Simulation summary

Task: estimate the PBEsol on HSE06 geometries result for an interstitial Pt atom (Pt$_\text{i}$) in α-aluminum oxide in R$\bar{3}$c, no. 167 (charge +1, spin 1/2, about C1 symmetry, nucleus: Pt with 5 O at 2.02 to 2.31 Å and 1 Al at 2.19 Å, part of the defect and with the most spin) (remark: transition-metal guests' couplings missed their lab check; much of the isotropic part may be the PAW potential's error; the orbital term is left out, and may be large).
Answer: average of the three principal values of the ¹⁹⁵Pt hyperfine tensor -1551 MHz